First-principles data

With r2SCAN+rVV10, we obtain for Ba2SiTe2Se2 (P21/m, no. 11) an elastic tensor component C11 of 49.7 GPa, an elastic tensor component C12 of 17.2 GPa, an elastic tensor component C13 of 21.8 GPa, an elastic tensor component C22 of 60.8 GPa, an elastic tensor component C23 of 17.6 GPa and an elastic tensor component C33 of 52.5 GPa. Calculations on ordered MgSe0.75S0.25 (R3m, no. 160) with r2SCAN+rVV10 yield an elastic tensor component C11 of 83.1 GPa, an elastic tensor component C12 of 40.6 GPa, an elastic tensor component C13 of 35.0 GPa, an elastic tensor component C33 of 89.6 GPa, an elastic tensor component C44 of 15.3 GPa and an elastic tensor component C14 of 8.0 GPa.